## TlScCr₂O₈ in C2/m, #12
r2SCAN+U results
shear modulus G: 14 GPa
elastic modulus (E): 36 GPa